Computed values

## C10H13BrO4S in P-1
r²SCAN+rVV10 results
S 3p orbital occupancy per atom: 1.7
normalized first moment of the occupied S 3p projected density of states about the VBM: -6.45 eV
Br 4p orbital occupancy per atom: 5.1
normalized first moment of the occupied Br 4p projected density of states about the VBM: -1.50 eV

## K2 Mn1 O11 U3 in No. 167
r²SCAN+U results
T_Curie: 7.4 K
mean-field ordering temperature: 10 K
θCW: 10 K
energy width of the spin-wave spectrum: 2.1 meV
spin wave stiffness D: 7.1 meV Å²
exchange stiffness: 0.06 pJ/m

## Ir1 Mg2 O8 Pt1 in No. 65
r2SCAN results
nearest-neighbour Ir–O distance: 1.83 angstrom
nearest-neighbour Pt–O distance: 1.90 angstrom
nearest-neighbour Mg–O distance: 2.02 angstrom

## ordered Rb0.5K0.5AuS in No. 38
r²SCAN+rVV10 results
formation enthalpy: -0.8 eV per atom